NiZrGe in P63mc, No. 186 was studied in DFT-PBE, where its E_f equals -0.79 eV per atom. Within r²SCAN+rVV10, Ag2HgSI2 in Cmc21 is found to have an E_f of -0.26 eV per atom.